Computed values

compound; symmetry; case; theory; remark; result
F occupying the oxygen site in amorphous 2:1:1 In-Ga-Zn oxide; -; at an O site originally bonded to Ga at 1.87 Å, In at 2.05 Å, In at 2.14 Å; HSE06 (relaxed in HSE06); "a learned potential made the glass; not checked against measurements; one site in one model"; "reaction energy of filling the O vacancy (negative if favourable) (from ½F2, charge 0 when empty and +1 when filled, Fermi level at the conduction band minimum) -3.90 eV; reaction energy of filling the O vacancy (negative if favourable) (from ½F2, charge +2 when empty and +1 when filled, Fermi level at the conduction band minimum) -4.98 eV"
ScAgGe; P6̄2m, no. 189; r2SCAN structure; r²SCAN; -; "ballistic conductance per area (across the (0001) plane) 0.122 ×10¹⁵ S/m²; ballistic conductance per area (across the (10-10) plane) 0.0552 ×10¹⁵ S/m²; ballistic conductance per area (across the (11-20) plane) 0.0541 ×10¹⁵ S/m²; ballistic conductance per area (across the (10-11) plane) 0.107 ×10¹⁵ S/m²"
hexagonal BN; -; interstitial H atom next to a vacant B site (Hᵢ–Va_B), at the measured lattice, charge 0, spin 1, about C2v symmetry, nucleus: N with 1 H at 1.02 Å and 2 B at 1.42 Å, 2.76 Å from the atom with the most spin; HSE; -; "principal ¹⁴N hyperfine value (smallest in size) 4.37 MHz; principal ¹⁴N hyperfine value (middle in size) 4.57 MHz; principal ¹⁴N hyperfine value (largest in size) 11.0 MHz; core-polarization part of the isotropic ¹⁴N hyperfine coupling -2.06 MHz"
vacant tungsten site in free-standing monolayer WS₂ (2H polytype) with both in-plane lattice constants expanded by 2%; -; -; r2SCAN+rVV10; "depends on the cell's size; not checked against measurements"; "formation energy when neutral (from bcc W) 6.44 eV; formation energy when neutral (W-rich) 6.44 eV; formation energy when neutral (S-rich) 3.93 eV"
Mo–Hf pair (neutral atoms, isolated); -; lowest electronic state found, spin-unrestricted; scalar-relativistic r2SCAN; -; "expectation value of S² (0.8 Å apart) 0.00; expectation value of S² (0.9 Å apart) 0.00; expectation value of S² (1 Å apart) 0.00; expectation value of S² (1.1 Å apart) 0.00; expectation value of S² (1.2 Å apart) 0.00; expectation value of S² (1.3 Å apart) 0.00"
wurtzite ZnO(101̄0) (initially clean) at a coverage of 3.0 HF/nm²; -; removal of one surface atom as ZnF2(g), 1.34 nm² cell; RPBE//r2SCAN+rVV10; "not checked against measurements; an upper bound"; removal energy (at the easiest site found, with any ligands taken from the surface) 2.16 eV
wurtzite Al₀.₇₅Sc₀.₂₅N with 8.33% Hf on the cation sublattice and 8.33% C on the anion sublattice; -; stress-free, one quasi-random Al32Sc12Hf4C4N44 cell, uniform polarization reversal through the layered hexagonal structure; r2SCAN+rVV10; -; "mean travel of the anions relative to the cations 0.967 Å; effective charge of an anion over its travel -3.08 e"
SiH(NMe2)3 adsorbed on bare CoSi2(111), ending in a Si-Co-Si trilayer; -; coverage 0.91 per nm², reacted: split into SiC6H18N3 (on Co and Si) and H (on Co), 1 Si-H bond opened; rev-vdW-DF2; "not checked against measurements; other products may be lower"; reactive adsorption energy from the gas (negative if exothermic) -2.26 eV